DFT results

| Formula | Space group | System | Functional | Remark | Substitution energy [eV] |
|---|---|---|---|---|---|
| tetragonal InTe | No. 140 | $\mathrm{P_{Te}}$, biaxial ε$_∥$ = +1% on (001), doping level 1/16 | DFT (r2SCAN) | doubtful | 1.1 |
| rhombohedral Sc$_4$GaN$_5$ | No. 166 | $\mathrm{Ge_{Ga}}$, 1 of 4 replaced | MACE-MPA-0 (machine-learned potential) | - | 1.0 |
| half-Heusler TiPtGe | - | $\mathrm{Ni_{Pt}}$, 1 of 8 replaced | PET-OMat-S (machine-learned potential) | - | 0.7 |
| tetragonal LiFeP | No. 129 | $\mathrm{Mo_{Fe}}$, 1 of 8 replaced | vdW-DF | doubtful: it includes the strain energy of another functional's geometry | 0.8 |
| tetragonal LaTi$_2$TaO$_8$ | No. 119 | $\mathrm{Ga_{Ti}}$ (site 1 of 2), 1 of 6 replaced | DFT-PBE | - | 5.8 |
| hexagonal Li3P | P63/mmc | As substituting for P, under +2% of biaxial strain in the (0001) plane, 1 in 18 | DFT (LDA) | doubtful: it includes the strain energy of another functional's geometry | -0.1 |
| BaIr2P2 | I4/mmm | Ca substituting for Ba, 1 in 5 | r²SCAN+rVV10 | doubtful: it includes the strain energy of another functional's geometry | 0.9 |
| orthorhombic In$_2$Ga$_3$AlSb$_6$ | No. 25 | $\mathrm{Ge_{Sb}}$ (site 2 of 4), 1 of 12 replaced | SevenNet-0 (machine-learned potential) | - | 0.4 |